DFT results

Crystal & Space group & Case & Theory & Remark & Result \\
\hline
Ge1 O6 Se1 Sr1 & #149 & - & r²SCAN & - & isochoric specific heat at 298 K 0.474 J/(g K) \\
lanthanum nickel cobalt oxide La₄NiCo₃O₁₂ & #2 & temp. 600 K & r²SCAN+U & - & lattice thermal conductivity within one 100 nm grain (a) 2.1 W/(m K); lattice thermal conductivity within one 100 nm grain (b) 2.0 W/(m K); lattice thermal conductivity within one 100 nm grain (c) 1.6 W/(m K) \\
1T-HfTe2 & P-3m1 & - & r²SCAN + SOC & The undoped crystal's own electrons and holes change the coefficient by 10 μV/K or more up to 10²⁰ per cm³ at 300 K, up to 10²⁰ at 600 K and up to 10²¹ at 900 K, and the second set's often at heavier doping and lower temperature too. Those values, of which some even have their sign reversed, hang on the overlap, and on giving electrons and holes the same relaxation time. r2SCAN can close a real gap. HSE06 gives these bands no gap & undoped Seebeck coefficient (300 K) -23 μV/K; undoped Seebeck coefficient (600 K) -38 μV/K; undoped Seebeck coefficient (900 K) -43 μV/K \\
Sb1 Sc2 Te1 & #194 & - & r²SCAN+rVV10 & - & mean phonon frequency (Sc) 183 cm-1; mean phonon frequency (Sb) 128 cm-1; mean phonon frequency (Te) 111 cm-1 \\
calcium silver tin sulfide CaAg₂SnS₄ & #121 & - & r²SCAN and r²SCAN+rVV10 & - & highest polar longitudinal frequency 376 cm-1 \\
BiMg2FeO6 & R3 & - & r²SCAN+U & - & volume 11 Å³ per atom \\
barium magnesium hydride Ba₆Mg₇H₂₆ & #71 & temp. 300 K & r²SCAN & - & lattice thermal conductivity within one 100 nm grain (a) 3.8 W/(m K); lattice thermal conductivity within one 100 nm grain (b) 2.0 W/(m K); lattice thermal conductivity within one 100 nm grain (c) 1.6 W/(m K) \\
KSrAsO₄·8H₂O & #109 & valence-band holes & r²SCAN + SOC & The holes are so heavy that they may hop rather than move in bands, which the calculation assumes & Seebeck coefficient at 300 K (doping 1e+18 per cm³) 754 μV/K; Seebeck coefficient at 300 K (doping 1e+19 per cm³) 556 μV/K; Seebeck coefficient at 300 K (doping 1e+20 per cm³) 358 μV/K; Seebeck coefficient at 300 K (doping 1e+21 per cm³) 163 μV/K \\
copper mercury indium sulfide Cu₂HgIn₂S₅ & #8 & - & r²SCAN & may be too low, without LO-TO splitting & highest phonon frequency 338 cm-1 \\
silver sulfide Ag₂S₃ & #43 & - & r²SCAN+rVV10 & - & volume 22 Å³ per atom \\
Zr5Sn3B & P63/mcm & - & PBEsol + SOC & - & plasma energy (a) 1.8 eV; plasma energy (c) 3.8 eV \\
Sb2S3 & P21/m & holes & r²SCAN + SOC & The undoped crystal's own electrons and holes change the coefficient by 10 μV/K or more up to 10¹⁸ per cm³ at 900 K, and the second set's often at heavier doping and lower temperature too. Those values hang on the gap, and on giving electrons and holes the same relaxation time. r2SCAN usually makes a gap too narrow. HSE06 gives these bands a gap of 1.41 eV & Seebeck coefficient at 300 K (doping 1e+18 per cm³) 514 μV/K; Seebeck coefficient at 300 K (doping 1e+19 per cm³) 318 μV/K; Seebeck coefficient at 300 K (doping 1e+20 per cm³) 143 μV/K; Seebeck coefficient at 300 K (doping 1e+21 per cm³) 53 μV/K \\